crystal & symmetry & theory & calculated least direct gap [eV] \\
\hline
ScRhTe & F-43m & HSE & 0.99 \\